Computed values

According to r²SCAN with the gap of HSE06, with independent particles, Pb2ScSbO6 (R3) has an imaginary part of the film's refractive index at 193 nm of 1.23 and a 193 nm refractive index (RI) of the film of 2.09.
At the r²SCAN with the gap of HSE06, with independent particles level, Bi2S3 (Pnma) shows an imaginary part of the film's refractive index at 193 nm of 2.33 and a 193 nm refractive index (RI) of the film of 1.13.
According to r²SCAN+rVV10 with the gap of HSE06, with independent particles, AlTeBr (Pnnm) has an imaginary part of the film's refractive index at 193 nm of 1.91 and a 193 nm refractive index (RI) of the film of 2.09.
According to r²SCAN+rVV10 with the gap of HSE06, with independent particles, Cs2GeSbS4I (P2_1) has an imaginary part of the film's refractive index at 193 nm of 1.36 and a 193 nm refractive index (RI) of the film of 2.21.
At the r²SCAN+rVV10 with the gap of HSE06, with independent particles level, zinc-blende InSb shows an imaginary part of the film's refractive index at 193 nm of 2.24 and a 193 nm refractive index (RI) of the film of 0.82.
At the r²SCAN with the gap of HSE06, with independent particles level, SiSeS (I-42d) shows an imaginary part of the film's refractive index at 193 nm of 1.00 and a 193 nm refractive index (RI) of the film of 2.12.
According to r²SCAN, with independent particles, LiIr2SnGe2 (P63/mmc) has an imaginary part of the film's refractive index at 193 nm of 2.41, a 193 nm refractive index (RI) of the film of 2.06 and a layer thickness d (OD = 3, λ = 193 nm) of 44 nm.
According to r²SCAN, with independent particles, ReOsAl (I4mm) has an imaginary part of the film's refractive index at 193 nm of 2.38, a 193 nm refractive index (RI) of the film of 1.59 and a layer thickness d (OD = 3, λ = 193 nm) of 45 nm.
According to r²SCAN+rVV10, with independent particles, La3AlO (Pm-3m) has an imaginary part of the film's refractive index at 193 nm of 1.72, a 193 nm refractive index (RI) of the film of 0.98 and a layer thickness d (OD = 3, λ = 193 nm) of 66 nm.
At the r²SCAN+rVV10 with the gap of HSE06, with independent particles level, Hg3As4O8 (P2_1/c) shows an imaginary part of the film's refractive index at 193 nm of 1.09 and a 193 nm refractive index (RI) of the film of 2.14.
At the r²SCAN with the gap of HSE06, with independent particles level, LaSiO (R-3m) shows an imaginary part of the film's refractive index at 193 nm of 1.61, a 193 nm refractive index (RI) of the film of 1.90 and a layer thickness d (OD = 3, λ = 193 nm) of 66 nm.
At the r²SCAN with the gap of HSE06, with independent particles level, CaAl2N2 (P6_3/mmc) shows an imaginary part of the film's refractive index at 193 nm of 1.38 and a 193 nm refractive index (RI) of the film of 2.20.